Calculated properties

| Crystal | Space group | System | Functional | Remark | Result | lab value |
|---|---|---|---|---|---|---|
| MgZn4SSe4 | I-4m2 | - | r2SCAN+D4 | - | volume per atom 22.5 A^3/atom | - |
| hcp Au | P63/mmc | +0.5% uniaxial strain along [11-20] | HSE12s | doubtful: the k-mesh, or the interpolation on it, may be too coarse; without LO-TO splitting | top zone-centre optical mode 142 cm⁻¹ | - |
| LaCuAgGe2 | I-4m2 | - | HSE06 hybrid DFT | - | calculated electronic band gap 0.00 eV | - |
| ordered Ba0.2Ca0.8O | C2/m | - | r2SCAN meta-GGA | - | hole effective mass (harmonic mean over directions) 1.071 m₀; Γ-point frequency of the computational cell's topmost phonon branch 480.9 cm⁻¹ | - |
| Cs2HfSe3 | Cmcm | - | r2SCAN meta-GGA | - | volume per atom 37.6 A^3/atom | - |
| ordered Cd0.5Zn0.25Hg0.25Te | Pm | - | DFT (PBEsol) | - | incompressibility 43 GPa | - |
| Ti3Cu2Al3 | P3m1 | - | EAM (force field) | - | volume per atom 17.4 A^3/atom | - |
| TaMoCo2 | Cmmm | - | AM05 | - | DOS within ~0.2 eV of E_F 0.937 states/eV per atom; mean Fermi speed 3.932 10⁵ m/s | - |
| LaTiSi3 | P63/mmc | - | PET-OMAD-S (machine-learned potential) | - | stiffness matrix element C44 52.79 GPa; polycrystalline Poisson's ratio ν (Hill average) 0.250; longitudinal sound speed in the polycrystalline material 6.213 km/s; polycrystalline transverse sound velocity 3.589 km/s; θ_D from the mean sound velocity 448.6 K | - |
| YCu5 | F-43m | - | DFT (PBEsol) | - | formation energy per atom -0.17 eV atom⁻¹ | - |
| BaPtAl2 | R3m | - | HSEsol | - | DOS within ~0.2 eV of E_F 0.637 states/eV per atom; mean Fermi speed 3.876 10⁵ m/s | - |
| Fr2TlInCl6 | Fm-3m | - | DFT (PBEsol) | - | volume per atom 33.3 A^3/atom | - |
| CdAl4N4Te | R3m | - | DFT (PBEsol) | - | formation energy per atom -1.00 eV atom⁻¹ | - |
| chalcopyrite CuBSe2 | I-42d | -4.5% biaxial strain in the (100) plane, other dimensions held | DFT (PBEsol) | - | calculated electronic band gap 1.05 eV | - |
| Pb3GeO | Imma | - | MACE-MPA-0 (machine-learned potential) | - | volume per atom 24.7 A^3/atom | - |
| Ag2SiTe3 | P21/c | - | SevenNet-0 (machine-learned potential) | - | Hill shear modulus 8.37 GPa; Hill Young's modulus E_H 22.64 GPa; polycrystalline Poisson's ratio ν (Hill average) 0.352; longitudinal sound speed in the polycrystalline material 2.510 km/s; polycrystalline transverse sound velocity 1.200 km/s; θ_D from the mean sound velocity 129.6 K | - |
| 4H-ZnS | P63mc | - | AM05 | - | calculated direct gap E_g,dir 2.210 eV | band gap 3.85 eV (4H) |
| BaMn2PbGe | Cmcm | - | r2SCAN meta-GGA | not the ground state | formation energy per atom -0.38 eV atom⁻¹ | - |
| HfIn3N4 | Pm-3m | - | DFT (PBEsol) | - | incompressibility 182 GPa | - |
| WC-type ZrTe | - | +2.4% biaxial strain in the (10-10) plane | PET-OMat-S (machine-learned potential) | without LO-TO splitting | top zone-centre optical mode 192 cm⁻¹ | - |
| InGaO2 | R-3m | - | N12 | - | DOS within ~0.4 eV of E_F 0.049 states/eV per atom | - |
| LaIrAsO | P4/nmm | - | DFT (PBEsol) | - | volume per atom 17.6 A^3/atom | - |
| BaAg2TiF8 | P2/m | +1.5% biaxial strain in the (100) plane, other dimensions held | r2SCAN+rVV10 | - | E_strain 2.686 meV/atom; average in-plane stress (tensile positive) 1.805 GPa | - |
| Au7Ga | Fm-3m | - | PET-OMat-S (machine-learned potential) | without LO-TO splitting | top zone-centre optical mode 139 cm⁻¹ | - |